Calculated properties

- GaInO4Zn [P2/m], Va_O–Va_In pair, cation-ordered, In site with 6 O neighbours (mean 2.19 Å) and O site with 3 In + 1 Zn neighbours (mean 2.12 Å), moment 1 μB in charge state +2 and 2 μB in charge state +1, metastable configuration at charge +1: DD-r²SCAN (remark: one charge is never the lowest (negative U); such values missed their lab check) vertical absorption energy for exciting an electron from the defect at charge +1 to the conduction band 1.61 eV, vertical transition energy for radiative hole capture, initial charge state +1 2.47 eV
- α-cristobalite SiO2(101) with 4.9 single silanols per nm², band of the O-H stretch of hydrogen-bonded OH bonded to Si (2 modes per cell) at the reacting site before the step Hf-O-H* + HfCl4 → Hf-O-HfCl3* + HCl (earlier: HfCl4 binds at O-H and loses Cl as HCl, then H2O replaces the grafted group's Cl with OH, releasing HCl (three times)), 1.6 nm² cell: r²SCAN+rVV10 (remark: not checked against measurements) infrared intensity per cell for polarization perpendicular to the surface 450 km/mol